Simulation summary

At the PBEsol level, ScCdInO$_{4}$ (R3m, #160) (ε$_{biax}$ = -2% in the (11-20) plane) shows a cell volume per atom of 13.5 Å³ per atom.